Simulation summary

the rubidium potassium tin bromide RbKSnBr₄ (space group I4mm, No. 107) was studied in r2SCAN+rVV10, where its minimum tin–bromine bond distance d_min equals 2.85 Å, its minimum potassium–bromine bond distance d_min equals 3.19 Å and its minimum rubidium–bromine bond distance d_min equals 3.29 Å.
Within r2SCAN, Ti₂MnRh₂CuAl₂ (space group P-4m2, No. 115) is found to have a minimum titanium–manganese bond distance d_min of 2.56 Å, a minimum titanium–rhodium bond distance d_min of 2.56 Å, a minimum manganese–aluminum bond distance d_min of 2.59 Å, a minimum rhodium–aluminum bond distance d_min of 2.59 Å and a minimum copper–aluminum bond distance d_min of 2.61 Å.
the nickel tin sulfide NiSnS (space group P2₁3, No. 198) was studied in r2SCAN, where its minimum nickel–sulfur bond distance d_min equals 2.33 Å and its minimum nickel–tin bond distance d_min equals 2.56 Å.
Pd₇P₂Te (space group I4/mmm, No. 139) was studied in r2SCAN, where its minimum palladium–phosphorus bond distance d_min equals 2.38 Å and its minimum palladium–tellurium bond distance d_min equals 2.83 Å.